DFT results

GaAlB2N4 (Cm) by PBE+D3(BJ) -> electron band mass 0.73 m_e
Ca3AsBr3 (Pm-3m, cubic) by LDA -> E$_{f}$ -2.03 eV per atom
ZnIn2 (I4/mcm), (101) surface, 10.9 Å film by GGA-PBE -> E$_{vac}$ − E$_{F}$ 3.97 eV
rhombohedral ordered InP$_{0.6}$As$_{0.2}$Sb$_{0.2}$ (R3m), (11$\bar{2}$0) face, film thickness 8.7 Å by PET-MAD-S 1.6 (machine-learned potential) -> surface energy γ 0.57 J/m²
GaAlN2 (P3m1) by PET-OMat-S+D3(BJ) (machine-learned potential) -> E$_{f}$ -1.08 eV per atom
Ga2AlP3 (P3m1), neutral Al vacancy (site 1 of 2), 36-atom cell, from the pure elements by PBE+D4 (remark: doubtful: it includes the strain energy of another functional's geometry) -> ΔE$_{f}$ 5.17 eV
tetragonal LaSi$_{2}$TaO$_{8}$ (I$\bar{4}$m2), (100) face, film thickness 6.9 Å by HSE06@PBE -> electron affinity χ 3.33 eV
YScN2 (P4/mmm) by r²SCAN -> calculated lowest direct band-gap energy E$_{dir}$ 0.448 eV
orthorhombic tridymite (SiO$_{2}$) (C222$_{1}$) by GGA-PBEsol -> E$_{f}$ -2.88 eV per atom; vs experimental value: SiO2 (α-quartz, P3121): formation enthalpy = -911 kJ/mol (298 K)
Sn2Ge2SeTe3 (Cm), (010) surface, 10.8 Å film by RPBE -> ionization potential (IP) 4.45 eV
trigonal Al$_{2}$Nb$_{3}$Hf$_{3}$C$_{4}$ (P$\bar{3}$m1), $\mathrm{Si_{C}}$ (next to 6 Nb), site fraction 1/12 by WC (remark: doubtful: it includes the strain energy of another functional's geometry) -> ΔE$_{sub}$ 2.43 eV
γ-SnF$_{2}$ (P4$_{1}$2$_{1}$2) by LAK -> calculated lowest direct band-gap energy E$_{dir}$ 4.129 eV
calcite-type GaBO$_{3}$ (R$\bar{3}$c), $\mathrm{Sn_{Ga}}$, site fraction 1/8 by GGA-PBEsol -> ΔE$_{sub}$ 2.59 eV
rhombohedral AlAgTe$_{2}$ (R3m), $\mathrm{Sn_{Al}}$, site fraction 1/7 by GGA-PBE -> ΔE$_{sub}$ 0.14 eV
CuPt-type In$_{0.5}$Al$_{0.5}$P, (11$\bar{2}$0) face, film thickness 4.0 Å by GGA-PBEsol -> electron affinity χ 3.75 eV
CoFeCd$_{2}$Br$_{8}$, 2D sheet by LDA (remark: doubtful: it includes the strain energy of another functional's geometry) -> mixing energy relative to isostructural CdFeBr$_{4}$ and CdCoBr$_{4}$ sheets -5.006 meV/atom
HfMoN2 (P-6m2) by GGA-PBEsol -> C13 227.5 GPa, C33 505.3 GPa, C44 114.8 GPa, Poisson's ratio (Hill) 0.318, polycrystalline longitudinal sound velocity 6.421 km s⁻¹, polycrystalline shear wave velocity 3.320 km s⁻¹
Dy1 Mn2 Si2 (I4/mmm, No. 139), (100) surface, 3.9 Å thick by GGA-PBEsol -> mean nearest-neighbour (NN) spacing 2.448 Å, slab thickness between the outermost nuclei 2.396 Å, shortest interatomic contact 2.335 Å
zinc-blende GaP (F-43m) by r²SCAN -> calculated maximum gap around the Fermi energy 1.847 eV, calculated HOMO-LUMO energy gap ΔE$_{HL}$ 1.847 eV; vs experimental value: band gap = 2.26 eV (zinc blende, indirect)
tetragonal PtPd (P4/nmm), (100) face, film thickness 4.1 Å by GGA-PBE -> E$_{vac}$ − E$_{F}$ 4.93 eV
trigonal SbBN$_{2}$ (P3m1), $\mathrm{C_{N}}$ (site 4 of 4), site fraction 1/16 by optB88-vdW -> near-Fermi-level density of states (DOS, window half-width ≈ 0.4 eV) 0.129 states/eV per atom
TaNb4N5 (Amm2) by GGA-PBEsol -> E$_{f}$ -1.38 eV per atom
LaOBiSeS, 2D sheet by r²SCAN -> electron affinity χ 4.25 eV
monoclinic Zn$_{2}$CdMg$_{3}$S$_{6}$ (C2) by GGA-PBEsol -> E$_{f}$ -1.07 eV per atom